Computed values

compound	space group	case	functional	remark	result
monoclinic HfO2	P21/c	Si-on-Hf substitution (Si_Hf), lowest-energy structure taken separately for each charge	HSE	not checked against measurements	ΔE^f (q = 0, hydrostatic, ΔV/V_0 = -1.5%) -5 meV; ΔE^f (q = 0, hydrostatic, ΔV/V_0 = +1.5%) -3 meV; formation energy at +2% (001) biaxial strain relative to the unstrained crystal, q = 0 61 meV; strain-induced shift in formation energy for charge state q = 0, uniaxial stress along [100], ε = -1% 32 meV; strain-induced shift in formation energy for charge state q = 0, uniaxial stress along [100], ε = +1% -40 meV
Si	-	substitutional Ir atom (Ir_Si), lowest-energy structure taken separately for each charge	HSE	-	shift of the defect formation energy on -1.5% hydrostatic volume change, q = +1, Fermi level pinned at the valence band maximum -23 meV; shift of the defect formation energy on +1.5% hydrostatic volume change, q = +1, Fermi level pinned at the valence band maximum 24 meV; formation energy relative to the unstrained crystal at -2% biaxial strain in the (001) plane, most stable orientation, defect charge +1, Fermi energy at the valence band edge 41 meV; formation energy relative to the unstrained crystal at +2% biaxial strain in the (001) plane, most stable orientation, defect charge +1, Fermi energy at the valence band edge 195 meV; change in defect formation energy at -1% strain under uniaxial stress along [110] for charge state +1, most favorable orientation, Fermi level at the VBM 63 meV; change in defect formation energy at +1% strain under uniaxial stress along [110] for charge state +1, most favorable orientation, Fermi level at the VBM 47 meV
4H-SiC	-	Au-on-Si substitution (Au_Si), lowest-energy structure taken separately for each charge	HSE	not checked against measurements	shift of the defect formation energy on -1.5% hydrostatic volume change, q = -1, Fermi level pinned at the valence band maximum 205 meV; shift of the defect formation energy on +1.5% hydrostatic volume change, q = -1, Fermi level pinned at the valence band maximum -200 meV; change in defect formation energy at -2% biaxial strain in the (001) plane for charge state -1, with the Fermi level at the VBM 236 meV; change in defect formation energy at +2% biaxial strain in the (001) plane for charge state -1, with the Fermi level at the VBM -434 meV; change in defect formation energy at -1% strain under uniaxial stress along [100] for charge state -1, most favorable orientation, Fermi level at the VBM -6 meV; change in defect formation energy at +1% strain under uniaxial stress along [100] for charge state -1, most favorable orientation, Fermi level at the VBM -106 meV